r²SCAN predicts that LaY4S5 (Immm) has a states at the Fermi level of 0.48 per eV per atom.